compound	symmetry	theory	result
Ir<sub>2</sub>WGa	P4/mmm	r2SCAN	N(E<sub>F</sub>) with SOC 0.33 per eV per atom
Co<sub>2</sub>NiIr	P2/m	r2SCAN	N(E<sub>F</sub>) with SOC 1.02 per eV per atom; cohesive energy E<sub>c</sub> including the spin-orbit interaction 5.03 eV atom⁻¹
CdHPO<sub>3</sub>	R-3	r2SCAN shifted to the HSE06 gap	energy at which direct absorption first reaches 1 per micrometre 6.02 eV; computed absorption edge offset above E<sub>g</sub> 0.72 eV; energy at which direct absorption first reaches 10 per micrometre 6.62 eV; direct absorption coefficient at 589 nm 0.00 per μm; ideal PCE at 0.5 μm absorber thickness (direct transitions only) 0.0 %
SrPdCuAl<sub>5</sub>	Imm2	r2SCAN	density of electronic states at ε<sub>F</sub> 0.25 per eV per atom
CoGaAlO<sub>4</sub>	P4<sub>1</sub>	HSE06	maximum absolute site-projected moment within Co spheres 2.60 Bohr magnetons
Sr<sub>3</sub>HgPtO<sub>6</sub>	R-3c	r2SCAN shifted to the HSE06 gap	computed absorption edge offset above E<sub>g</sub> 0.91 eV; energy at which direct absorption first reaches 10 per micrometre 3.96 eV; direct absorption coefficient at 589 nm 0.00 per μm; ideal PCE at 0.5 μm absorber thickness (direct transitions only) 2.7 %
InZr<sub>5</sub>S<sub>8</sub>	Cm	r2SCAN	electric field gradient (EFG) V<sub>zz</sub> at indium nuclei -2.24 ×10²¹ V/m²; In-site field-gradient asymmetry parameter 0.98; In NQCC (absolute value) 41.8 MHz; frequency of the uppermost In NQR line 6.39 MHz
Pd8As2Se	C2/m	r2SCAN	density of electronic states at ε<sub>F</sub> 0.53 per eV per atom